Computed values

crystal, symmetry, case, method, remark, ¹⁴N Fermi contact hyperfine constant [MHz], nitrogen-14 anisotropic hyperfine parameter (A∥ − a)/2 [MHz]
beta-trisilicon tetranitride, "P63/m, No. 176", "C-vacancy pair (C_Si–V_N), charge 0, spin 1/2, on the N site with 3 Si at a mean 1.73 Å, about Cs symmetry, nucleus: N with 1 C at 1.45 Å and 2 Si at 1.76 Å, 1.45 Å from the atom with the most spin", r2SCAN on HSE06 geometries, in a test radical the isotropic part was over 25% off the all-electron value, 23.8, 4.26